Calculated properties

According to optB86b-vdW, a bilayer of α-In2Se3 (fourfold side down) sliding from AbBcA BcCaB to AbBcA CaAbC stacking (atomic planes listed from the bottom, A/B/C for anions and a/b/c for cations) (remark: not checked against measurements; rough, as the gap is nearly or fully closed; a layer's own planes slip at some shifts, so it may keep its form only by symmetry; sensitive to the choice of valence shells; a change to the β form may be easier than sliding) has a sliding barrier (out of AbBcA BcCaB stacking) of 29.45 meV per unit cell, a sliding barrier per area (out of AbBcA BcCaB stacking) of 2.076 meV/Å² and a sliding barrier (out of AbBcA CaAbC stacking) of 16.65 meV per unit cell.

According to optB86b-vdW, bilayer BN (0° twist, sliding from Ab Bc to Ab Ca) (compressive normal stress of 8 GPa across the layers, letters run bottom to top, capital letters denote anions) (remark: not checked against measurements; sensitive to the choice of valence shells) has an energy barrier for interlayer sliding of 13.64 meV per unit cell, an energy barrier per unit area for interlayer sliding of 2.500 meV/Å² and an interlayer shear strength of 856 MPa.

According to optB86b-vdW, an antiparallel bilayer of PtS2 sliding from AbC AcB to AbC BaC stacking (under a vertical pressure of 4 GPa, sites lettered from the bottom, anions in capitals) (remark: not checked against measurements; sensitive to the choice of valence shells) has an energy barrier for interlayer sliding of 56.91 meV per unit cell, an energy barrier per unit area for interlayer sliding of 5.232 meV/Å² and an interlayer shear strength of 1275 MPa.

According to r²SCAN+rVV10, a parallel bilayer of CdI2-type PbCl2 on InSe sliding from AbbA BcA to AbbA CaB stacking (stacking listed bottom to top, anions in uppercase, layers strained to a common in-plane lattice constant) (remark: not checked against measurements) has a sliding barrier (out of AbbA CaB stacking) of 22.04 meV per unit cell, a sliding barrier per area (out of AbbA CaB stacking) of 1.536 meV/Å², a sliding barrier (out of AbbA BcA stacking) of 15.46 meV per unit cell and a peak interlayer shear stress (out of AbbA CaB stacking) of 325 MPa.